Simulation summary

Task: estimate the r²SCAN+rVV10 result for an unsupported 8-cation-layer Hf0.5Zr0.5O2 (011) slab cleaved from the monoclinic P21/c phase (1 HF adsorbed on each side of the slab per 38 Å² cell, alternating Hf and Zr cation planes) (remark: not checked against measurements; sensitive to the arrangement of H; the k-mesh can miss a band edge).
Answer: EA (bulk band edge, higher-vacuum-level surface) 3.36 eV and electron affinity χ of the lower-E_vac face, referenced to the bulk conduction band minimum 3.30 eV